First-principles data

the gas-phase reaction MoO2Br2 + SiH4 → MoO2HBr + SiH3Br was studied in transition-state theory on CCSD(T)//PBE0-D3(BJ) (remark: not checked against measurements), where its log10 of the reaction frequency per molecule (s⁻¹) in 100 Pa of co-reactant at 200 °C equals -9.2, its log10 of the reaction frequency per molecule (s⁻¹) in 100 Pa of co-reactant at 300 °C equals -7.1 and its log10 of the reaction frequency per molecule (s⁻¹) in 100 Pa of co-reactant at 400 °C equals -5.6.
TiBr4 + Si2Cl6 → Ti(SiCl3)Br3 + SiBrCl3 (silylation, gas phase) was studied in PBE0-D3(BJ)//ωB97X-D3(BJ) (remark: not checked against measurements), where its enthalpy change of the reaction at 298 K equals 73.9 kJ/mol.
Within scalar-relativistic r2SCAN, the Y–Os pair (neutral atoms, isolated) (sign convention: + for a positive Os end, state: lowest found) is found to have a dipole moment function μ(R) at R = 1.4 Å of -4.58 D, a dipole moment function μ(R) at R = 1.5 Å of -4.72 D, a dipole moment function μ(R) at R = 1.6 Å of -4.80 D, a dipole moment function μ(R) at R = 1.8 Å of -5.03 D and a dipole moment function μ(R) at R = 2 Å of -4.70 D.
the RuI(CO)⁻ + CO channel of dissociative attachment to RuI(CO)2 in the gas phase was studied in ωB97M-V//ωB97X-D3(BJ) (remark: not checked against measurements), where its thermodynamic threshold (T = 0 K) equals -0.63 eV.
the reaction Ru(CH2CHCHCH2)(PhEt)(g) + 16 CH3CH(CH3)OH(g) → Ru(s) + 16 CH3C(CH3)O(g) + 12 CH4(g) (PhEt: ethylbenzene) was studied in CCSD(T) with measured sublimation enthalpies, where its enthalpy of reaction at 298 K equals -1.57 eV.
Within a collision-limit estimate on ωB97M-V//PBE0-D3(BJ), the gas-phase reaction ZnMe2(NHMe2) → ZnMe2 + HNMe2 (remark: not checked against measurements; at the collision or kT/h limit) is found to have an upper bound on log10(k∞/s⁻¹) at 300 °C of 13.1.
the aqueous cleavage of the Si-O bond of Si(OH)2-O in the ring Si(OH)2O(SiH2O)3 (a cluster model of SiO2) by F⁻ (associative pathway, 3 additional explicit waters, etchant concentration 1 mol/L) was studied in ωB97M-V/C-PCM//B3LYP-D4 (remark: this method missed its lab check), where its reactant-complex free energy at 25 °C, referenced to the free reactants equals 9.0 kJ/mol, its ΔG‡(TS1) vs. separated reactants (Si–F formation, 25 °C) equals 27.4 kJ/mol, its free energy of the adduct intermediate relative to the isolated reactants at 25 °C equals 23.4 kJ/mol, its relative free energy of TS2 at 25 °C (Si-O cleavage, separated reactants taken as zero) equals 52.7 kJ/mol and its relative Gibbs energy of the post-reaction complex (25 °C, separated reactants as zero) equals 25.6 kJ/mol.
Within HISS, chlorine interstitial in a-Ga2O3 (E_F at the CBM, referenced to ½Cl2) (remark: a learned potential made the glass; not checked against measurements) is found to have a std. dev. of formation energy over sites, q = -1 of 0.29 eV.
the reaction TaNF* → TaN* + F* on N-terminated ε-TaN(10-11) was studied in harmonic transition-state theory on r2SCAN+rVV10//rev-vdW-DF2 (remark: the same calculation in rev-vdW-DF2 missed its lab check on barriers), where its log10 k_f(200 °C) in s⁻¹ equals 1.8, its log10 k_f(300 °C) in s⁻¹ equals 3.7, its log10 k_f(400 °C) in s⁻¹ equals 5.0 and its log10(k_rev/s⁻¹) at 300 °C, per site at unit coverages equals 6.7.
Within r2SCAN, Si substituting for W at the coincidence interface of tetragonal WSi2(110) with Si-terminated 3C-SiC(111) (antisite coverage of 1 per 0.71 nm², lattice matching 4:9 (surface cells), θ = 0.2°, ε(SiC) = -1.7%, -2.5%) (remark: not checked against measurements; an idealized interface, with no sites tried inside the SiC) is found to have a segregation energy at the most stable site, relative to a substitutional site in bulk WSi2 (negative = favorable segregation) of -3.24 eV.
Cleavage through a sheet of Ge on Si sites in the (111) plane of Si (space group Fd-3m) (Ge areal density 1.95 nm⁻², i.e. 1 per 4 in-plane primitive cells, uncharged cell, interlayer spacing 2.36 Å at the cut) was studied in r2SCAN+rVV10 on r2SCAN geometries (remark: not checked against measurements; may depend on the slab's thickness; less certain, as the guest may lift the face's reconstruction), where its change in relaxed work of separation per Ge atom (bulk-to-surface segregation energy, negative if embrittling) equals -0.21 eV, its relative change in relaxed W_sep vs. the pure crystal equals -2.0 % and its energy per unit cross-sectional area to cleave into two relaxed surfaces equals 3.23 J/m^2.
the Al-terminated Al3Ta(110) slab with P substituted at one Al site 5.3 Å below the surface was studied in r2SCAN+rVV10 on rescaled rev-vdW-DF2 geometries (remark: the same calculation in rev-vdW-DF2 missed its lab check on pure metals), where its P-on-Al defect formation energy E_f (chemical potentials: gas-phase PH3 − 3/2 H2 for P, elemental solid for Al) equals 0.68 eV.
the K–Sc pair (neutral atoms, isolated) (lowest electronic state found, relative to the separated-atom limit) was studied in scalar-relativistic CCSD(T) (remark: not checked against measurements), where its interaction energy ΔE_int at 0.5 Å equals 879.1 eV, its interaction energy ΔE_int at 0.7 Å equals 334.0 eV, its interaction energy ΔE_int at 0.8 Å equals 206.8 eV, its interaction energy ΔE_int at 0.9 Å equals 131.4 eV, its interaction energy ΔE_int at 1 Å equals 89.85 eV and its interaction energy ΔE_int at 1.1 Å equals 63.87 eV.
Within HSE06, an O vacancy near the interface of amorphous HfO2 on amorphous InGaZnO4 (1.0 Å into the amorphous InGaZnO4 from interface 1) (remark: one site in one model; one charge is only metastable; the glass itself may hold the carrier; includes a wider rearrangement of the stack; a lower structure may be missing; this method missed its lab check) is found to have a (+2/0) charge transition level above the a-InGaZnO4 VBM of 3.50 eV.
gaseous Zr(MeCp)2Me⁻ (singlet, anion of: methylbis(methylcyclopentadienyl)zirconium) was studied in PBE0-D3(BJ)//ωB97X-D3(BJ) (remark: a ground state's spin is unsure), where its triplet energy relative to the singlet (without ZPE) equals 0.00 eV.
the Ni(acac)2/Si3H8 thermal ALD process for NiSi2 on Si-terminated NiSi2(111) (doses: 10 Pa for 2 s then 100 Pa for 10 s, with 5 s purges, acac: acetylacetonate) was studied in a mean-field microkinetic model on r2SCAN+rVV10//rev-vdW-DF2 (worse than guessing on published processes) (remark: this model missed its lab check; the model has no sink for the precursor's carbon, so any that stays limits growth; saturation is unsure, as dense layers rebuild the surface; no growth of NiSi2, with solid SiO2 favoured; that may be false, as this functional puts deposition too far uphill; not yet steady), where its net Ni gain per ALD cycle at a substrate temperature of 200 °C equals 0.00 atoms/nm² and its net Si gain per ALD cycle at a substrate temperature of 200 °C equals 0.00 atoms/nm².